formula & system & theory & Sc–O distance (bond broken in the reaction) [Å] & Sc-O Mayer bond order (bond broken by the reaction) & H–I distance (bond broken in the reaction) [Å] & H-I Mayer bond order (bond broken by the reaction) & distance between the Sc and I atoms that become bonded in the reaction [Å] & Mayer bond order of the Sc–I bond formed in the reaction \\
\hline
reactant complex of the gas-phase protolysis Sc(acac)3 + HI → Sc(acac)2I + Hacac & singlet; Hacac: acetylacetone (enol), acac: acetylacetonate & ωB97X-D3(BJ) & 2.11 & 0.64 & 2.06 & 0.50 & 4.56 & 0.00 \\